| formula | space group | case | functional | principal component of A(¹⁴N) with the smallest absolute value [MHz] | nitrogen-14 hyperfine interaction tensor eigenvalue with the middle absolute value [MHz] | A(¹⁴N) principal value (largest in magnitude) [MHz] | core spin-polarisation contribution to the ¹⁴N Fermi contact term [MHz] |
|---|---|---|---|---|---|---|---|
| Si$_2$N$_2$O | Cmc2$_1$ | nitrogen–carbon defect pair (N$_\text{O}$–C$_\text{N}$), charge -1, spin 1/2, about C1 symmetry, nucleus: N with 2 Si at 1.62 Å, part of the defect, 2.76 Å from the atom with the most spin | HSE | 24.1 | 24.2 | 37.1 | -3.91 |
| wurtzite GaN | P6$_3$mc | sulfur–cadmium defect pair (S$_\text{N}$–Cd$_\text{Ga}$), charge +1, spin 1/2, about C1 symmetry, nucleus: N with 3 Ga at 1.94 to 1.95 Å and 1 Cd at 2.21 Å, with the most spin | HSE | -5.74 | -5.81 | 66.8 | -24.8 |